DFT results

Calculations on MgHgSn2F6 in C2/c with HSE yield a calculated band gap of 3.37 eV.